Simulation summary

Task: estimate the MACE-MPA-0 (machine-learned potential) result for monoclinic InAl3As3Sb in Cm.
Answer: transverse speed of sound in a polycrystal 2.536 km/s and elastic Debye temperature 284.1 K

Task: estimate the PBE result for cubic ordered InSb0.25P0.75 in P-43m (remark: doubtful).
Answer: transverse speed of sound in a polycrystal 2.018 km/s and elastic Debye temperature 219.8 K

Task: estimate the PBEsol result for monoclinic Ga2Al2GeO8 in C2/m.
Answer: transverse speed of sound in a polycrystal 4.312 km/s and elastic Debye temperature 656.2 K

Task: estimate the PET-OMat-S (machine-learned potential) result for Cd4Se2STe in Amm2.
Answer: transverse speed of sound in a polycrystal 1.652 km/s and elastic Debye temperature 177.0 K

Task: estimate the MACE-MPA-0 (machine-learned potential) result for monoclinic Be2Al3GaO8 in Pm.
Answer: transverse speed of sound in a polycrystal 4.423 km/s and elastic Debye temperature 665.3 K

Q: What does MACE-MPA-0 (machine-learned potential) give for monoclinic YLu3O3S3 in Pm?
A: The transverse speed of sound in a polycrystal is 2.101 km/s and the elastic Debye temperature is 261.8 K.

Task: estimate the SevenNet-l3i5 (machine-learned potential) result for triclinic YLuSiGeO7 in P1.
Answer: transverse speed of sound in a polycrystal 3.192 km/s and elastic Debye temperature 446.3 K

Q: What does GFN1-xTB (tight binding) give for cubic ordered Si0.875Ge0.125 in P-43m?
A: The transverse speed of sound in a polycrystal is 4.226 km/s and the elastic Debye temperature is 497.5 K.

Task: estimate the PET-OMAD-S (machine-learned potential) result for Ca2As5P in Cm.
Answer: transverse speed of sound in a polycrystal 2.471 km/s and elastic Debye temperature 292.6 K

Q: What does SevenNet-0 (machine-learned potential) give for trigonal Nb8CN7 in P-3m1?
A: The transverse speed of sound in a polycrystal is 3.480 km/s and the elastic Debye temperature is 524.1 K.

Q: What does MACE-MPA-0 (machine-learned potential) give for TaNbP2 in Pc?
A: The transverse speed of sound in a polycrystal is 3.684 km/s and the elastic Debye temperature is 489.0 K.

Q: What does PBEsol give for orthorhombic titanium orthosilicate (TiSiO4) in Cmmm?
A: The transverse speed of sound in a polycrystal is 5.934 km/s and the elastic Debye temperature is 939.6 K.

Q: What does MACE-MPA-0 (machine-learned potential) give for trigonal Mg3Li2Au in P-3m1?
A: The transverse speed of sound in a polycrystal is 2.392 km/s and the elastic Debye temperature is 300.8 K.

Task: estimate the PBEsol result for rhombohedral NaLiTa2O6 in R3.
Answer: transverse speed of sound in a polycrystal 3.382 km/s and elastic Debye temperature 496.2 K

Task: estimate the PET-OMAD-S (machine-learned potential) result for triclinic ScGaAl6N8 in P1.
Answer: transverse speed of sound in a polycrystal 5.109 km/s and elastic Debye temperature 761.8 K

Task: estimate the PET-OMat-S+D3(BJ) (machine-learned potential) result for Cd8Zn3HgS2Se10 in P1.
Answer: transverse speed of sound in a polycrystal 1.716 km/s and elastic Debye temperature 192.7 K

Q: What does SevenNet-0 (machine-learned potential) give for Sc2TaNbO8 in P2?
A: The transverse speed of sound in a polycrystal is 3.276 km/s and the elastic Debye temperature is 477.6 K.

Task: estimate the PBEsol result for orthorhombic PdPt3S4 in Fmmm.
Answer: transverse speed of sound in a polycrystal 1.806 km/s and elastic Debye temperature 230.8 K

Q: What does PET-MAD-S 1.6 (machine-learned potential) give for Zr2MoW3N6 in Cm?
A: The transverse speed of sound in a polycrystal is 3.663 km/s and the elastic Debye temperature is 548.8 K.

Q: What does PET-OMAD-S (machine-learned potential) give for trigonal Cu6BrCl5 in P31m?
A: The transverse speed of sound in a polycrystal is 1.390 km/s and the elastic Debye temperature is 176.2 K.

Q: What does PBEsol give for cubic Ag3Pt in Pm-3m?
A: The transverse speed of sound in a polycrystal is 1.801 km/s and the elastic Debye temperature is 239.3 K.

Q: What does PBEsol give for tetragonal Lu2Si4TaNbO16 in P-4m2?
A: The transverse speed of sound in a polycrystal is 4.053 km/s and the elastic Debye temperature is 610.8 K.

Task: estimate the SevenNet-0 (machine-learned potential) result for Mg2TiGeO6 in R3.
Answer: transverse speed of sound in a polycrystal 4.208 km/s and elastic Debye temperature 642.2 K

Q: What does SevenNet-0 (machine-learned potential) give for orthorhombic Mg3CdH6F2 in Amm2?
A: The transverse speed of sound in a polycrystal is 2.938 km/s and the elastic Debye temperature is 430.7 K.